According to PBEsol, orthorhombic Pt1 Si2 Zr1 (Pmn2_1, #31) (ε_biax = -1.5% in the (001) plane) has a volume per atom of 15.2 Å³ per atom.